Simulation summary

Ge2STe (space group No. 11), (110) face, 6.6 Å film; HSEsol+SOC; calculated smallest direct gap 1.630 eV
NbCoAl (space group No. 107), Nb-site Mn, 1 in 9; mBEEF; near-Fermi-level density of states (DOS, window half-width ≈ 0.4 eV) 0.645 states/eV per atom; spin polarisation in the vicinity of the Fermi level -10.68 %; net spin magnetization integrated over the cell 14.51 μ_B; maximum spin magnetic moment on a single atom 3.683 μ_B
InSbSe (space group No. 6), ultrathin sheet, 1 layer; r2SCAN+rVV10 (remark: doubtful); CBM depth below vacuum 3.7 eV
FePt4Pd4 (space group No. 139); DFT-PBEsol; average volume per atom 14 A^3/atom
Pb2ZnO2Cl2 (space group No. 12), ultrathin sheet, 2 layers; vdW-DF-cx; VBM depth below vacuum 5.6 eV
Co3Ag2Cu3 (space group No. 8), neutral Cu-on-Co antisite defect (next to 2 Ag, 4 Co and 6 Cu), 24-atom cell; HISS; near-Fermi-level density of states (DOS, window half-width ≈ 0.4 eV) 0.226 states/eV per atom; spin polarisation in the vicinity of the Fermi level -12.41 %; net spin magnetization integrated over the cell 15.38 μ_B; maximum spin magnetic moment on a single atom 2.004 μ_B
Cu2CrS4 (space group No. 121), ultrathin sheet, 2 layers; r2SCAN-L; VBM depth below vacuum 5.5 eV
Hf2N2Se (space group No. 71), (100) face, 12.4 Å film; DFT-HSE06; E_surf 1.7 J m-2